First-principles data

* IrSnZr (No. 190), Ga substituting for Sn (Ga_{Sn}), sublattice concentration 1/12: r2SCAN-L average DOS within approximately ±0.4 eV of the Fermi level 0.372 states/eV per atom
* A15 GeMo3, Zn substituting for Mo (Zn_{Mo}), sublattice concentration 1/24: LAK average DOS within approximately ±0.4 eV of the Fermi level 0.478 states/eV per atom
* HfNiSi2 (No. 129): vdW-DF-C09 average DOS within approximately ±0.4 eV of the Fermi level 0.596 states/eV per atom
* Al3Ru6TaTi2 (No. 164), neutral Ti-on-Al antisite (Ti_{Al}) (site 1 of 2), cell size N_atoms = 36: DFT-r2SCAN average DOS within approximately ±0.4 eV of the Fermi level 0.580 states/eV per atom
* Ge7SiC4 (P3m1), neutral C vacancy (site 1 of 4), 36-atom cell: BEEF-vdW average DOS within approximately ±0.4 eV of the Fermi level 0.167 states/eV per atom
* AsNb3Te3 (No. 176), Sn substituting for As (Sn_{As}), sublattice concentration 1/6: optB88-vdW average DOS within approximately ±0.4 eV of the Fermi level 0.460 states/eV per atom
* Ge2La3PdSn3 (No. 157): DFT-r2SCAN average DOS within approximately ±0.4 eV of the Fermi level 0.574 states/eV per atom
* Ge7Ta10 (No. 162), Zn substituting for Ge (Zn_{Ge}) (6-fold site), sublattice concentration 1/14: r2SCAN+SOC average DOS within approximately ±0.4 eV of the Fermi level 0.416 states/eV per atom
* Co2FeAl (Fm-3m), Pb substituting for Co, 1 in 16: DFT-r2SCAN average DOS within approximately ±0.4 eV of the Fermi level 0.274 states/eV per atom, electron spin polarization in an energy window around EF 11.13 %, maximum site-projected spin moment 3.080 μ_B
* CuMo7N8 (No. 39), pair arrangement: intermediate: DFT-HSE06 (remark: doubtful: the cells may differ in a second way, such as a distortion that only some of them made, so their differences needn't come from the stated change) average DOS within approximately ±0.4 eV of the Fermi level 0.227 states/eV per atom
* Pd9Te17N (R3m): DFT-r2SCAN average DOS within approximately ±0.4 eV of the Fermi level 0.466 states/eV per atom
* YbPd3Pt2 (Cmmm): DFT-r2SCAN (remark: doubtful: two programs disagree under PBEsol) average DOS within approximately ±0.4 eV of the Fermi level 0.711 states/eV per atom
* CuGaPd2Sc4 (No. 166): r2SCAN+SOC average DOS within approximately ±0.4 eV of the Fermi level 0.608 states/eV per atom
* CoMn2Sb (No. 216), neutral Mn-on-Sb antisite (Mn_{Sb}), cell size N_atoms = 32: BEEF-vdW (remark: doubtful) average DOS within approximately ±0.4 eV of the Fermi level 0.771 states/eV per atom, electron spin polarization in an energy window around EF 36.91 %, net spin magnetisation per cell 34 μ_B, maximum site-projected spin moment 3.308 μ_B
* MoZn6 (No. 225), Cu substituting for Zn (Cu_{Zn}), sublattice concentration 1/24: DFT-r2SCAN average DOS within approximately ±0.4 eV of the Fermi level 0.645 states/eV per atom
* Au4Y (No. 12), Ag substituting for Au (Ag_{Au}), sublattice concentration 1/24: DFT-PBEsol average DOS within approximately ±0.4 eV of the Fermi level 0.275 states/eV per atom
* Ta3NbSe8 (Imm2): r2SCAN+D3(BJ) average DOS within approximately ±0.4 eV of the Fermi level 0.620 states/eV per atom, energy relative to the composition-weighted average of TaSe2 and NbSe2 in their P63/mmc forms -2.543 meV/atom
* GaSe2TeY4 (No. 10), neutral Te vacancy (V_{Te}), cell size N_atoms = 32: vdW-DF3-opt2 average DOS within approximately ±0.4 eV of the Fermi level 0.438 states/eV per atom
* Al2Mg3Pd4 (No. 164), neutral Mg-on-Al antisite (Mg_{Al}), cell size N_atoms = 36: AM05 average DOS within approximately ±0.4 eV of the Fermi level 0.377 states/eV per atom
* HfTi3C2N2 (P4/mmm), Mo substituting for Ti (next to 4 C and 2 N), 1 in 12: DFT-r2SCAN average DOS within approximately ±0.4 eV of the Fermi level 0.314 states/eV per atom
* Al3CoRu2 (No. 164), Ni substituting for Ru (Ni_{Ru}), sublattice concentration 1/12: r2SCAN+rVV10 average DOS within approximately ±0.4 eV of the Fermi level 0.565 states/eV per atom
* W2Mo7Pt3 (Pm), Hf substituting for Mo (site 3 of 4), 1 in 14: DFT-r2SCAN average DOS within approximately ±0.4 eV of the Fermi level 0.811 states/eV per atom
* CaNbO3 (R3c), Ag substituting for Ca, 1 in 6: DFT-r2SCAN average DOS within approximately ±0.4 eV of the Fermi level 0.295 states/eV per atom
* IrSn2 (No. 225): r2SCAN+SOC average DOS within approximately ±0.4 eV of the Fermi level 0.396 states/eV per atom
* Al2CIn (No. 194), Zn substituting for In (Zn_{In}), sublattice concentration 1/8: DFT-HSE06 average DOS within approximately ±0.4 eV of the Fermi level 0.147 states/eV per atom
* Ca2GaAl (Cmcm), neutral Ga-on-Al antisite, 32-atom cell: AM05 average DOS within approximately ±0.4 eV of the Fermi level 0.617 states/eV per atom
* BaMgAgGe2 (I-4m2), Sn substituting for Ge, 1 in 10: BEEF-vdW average DOS within approximately ±0.4 eV of the Fermi level 0.296 states/eV per atom
* AsRhZr (No. 157), neutral As-on-Rh antisite (As_{Rh}), cell size N_atoms = 27: r2SCAN+rVV10 (remark: doubtful: the average over energy may be far from the value at the Fermi level itself, and can even change the other way) average DOS within approximately ±0.4 eV of the Fermi level 0.479 states/eV per atom
* HfZrCTe (P-3m1), neutral Te-on-Hf antisite, 32-atom cell: DFT (LDA) average DOS within approximately ±0.4 eV of the Fermi level 0.291 states/eV per atom
* Mo2Ni3P3W (No. 38): BEEF-vdW average DOS within approximately ±0.4 eV of the Fermi level 0.664 states/eV per atom, energy relative to the composition-weighted average of WNiP and MoNiP in their P-62m forms -2.589 meV/atom
* FeMnP2Zr (No. 119), neutral Mn vacancy (V_{Mn}), cell size N_atoms = 25: DFT-r2SCAN average DOS within approximately ±0.4 eV of the Fermi level 0.585 states/eV per atom
* AsC2Hf4S (No. 187), Si substituting for As (Si_{As}), sublattice concentration 1/4: DFT-r2SCAN average DOS within approximately ±0.4 eV of the Fermi level 0.343 states/eV per atom